Calculated properties

TM run on Sc4Ru3Si (P4/mmm), neutral interstitial O, 32-atom cell, from the pure elements (remark: doubtful: it includes the strain energy of another functional's geometry) finished: defect formation energy = -3.30 eV
PET-OMAD-S (machine-learned potential) run on Cs5KBi2 (P-6m2), neutral antisite K on the Cs sublattice (next to 3 Bi and 6 Cs), 32-atom cell, from the pure elements finished: defect formation energy = -0.08 eV
DFT-r2SCAN run on KCr3S5 (C2/m), neutral Cr vacancy defect (site 4 of 4), 36-atom cell, from the pure elements (remark: not the ground state) finished: defect formation energy = 4.55 eV
DFT-HSE06 run on TaTi5C4Si2 (P-3m1), neutral Ta vacancy defect, 48-atom cell, from the pure elements (remark: doubtful: it includes the strain energy of another functional's geometry) finished: defect formation energy = 6.08 eV
MACE-MPA-0 (machine-learned potential) run on MnAuCuAl (F-43m), neutral Al vacancy defect, 32-atom cell, from the pure elements finished: defect formation energy = 1.70 eV
PET-MAD-S 1.6 (machine-learned potential) run on Sr6N2OF3 (C2/m), neutral F vacancy defect (site 1 of 2), 36-atom cell, from the pure elements finished: defect formation energy = 6.13 eV
DFT-PBEsol run on Sn2SiGeO8 (C2), neutral Sn self-interstitial, 24-atom cell, from the pure elements finished: defect formation energy = 0.59 eV
DFT-PBEsol run on tantalum disilicide (TaSi2) (P3_212), neutral Ta vacancy defect, 27-atom cell, Ta-rich finished: defect formation energy = 3.59 eV
DFT-PBEsol run on Zr4MoIn3 (P4/mmm), neutral antisite Mo on the Zr sublattice (12-fold site), 32-atom cell, from the pure elements finished: defect formation energy = 2.04 eV
PET-MAD-S 1.6 (machine-learned potential) run on Hf3AlC2 MAX phase (P6_3/mmc), neutral Hf vacancy defect (3-fold site), 36-atom cell, from the pure elements finished: defect formation energy = 5.00 eV
BEEF-vdW run on WMo3Se2Te6 (Cm), neutral antisite Mo on the Te sublattice (site 5 of 6), 24-atom cell, from the pure elements (remark: doubtful: it includes the strain energy of another functional's geometry) finished: defect formation energy = 3.81 eV
BEEF-vdW run on WPd5Cu4 (P4/mmm), neutral Cu vacancy (site 2 of 2), 40-atom cell, from the pure elements (remark: doubtful: it includes the strain energy of another functional's geometry) finished: defect formation energy = 0.99 eV
DFT-HSE06 run on Ba2AuP (R-3m), neutral Ba self-interstitial, 28-atom cell, from the pure elements (remark: doubtful: it includes the strain energy of another functional's geometry) finished: defect formation energy = 1.28 eV
DFT-PBEsol run on Cd3S2Te (Cm), neutral S vacancy defect (site 1 of 4), 36-atom cell, from the pure elements finished: defect formation energy = 2.78 eV
r2SCAN+D3(BJ)-ATM run on In6GaP4As3 (P1), neutral antisite In on the P sublattice (site 3 of 4), 28-atom cell, from the pure elements (remark: doubtful: it includes the strain energy of another functional's geometry) finished: defect formation energy = 2.43 eV
PET-MAD-S 1.6 (machine-learned potential) run on Mg6CuGa2 (P-62m), neutral Mg vacancy (12-fold site), 27-atom cell, from the pure elements finished: defect formation energy = 1.17 eV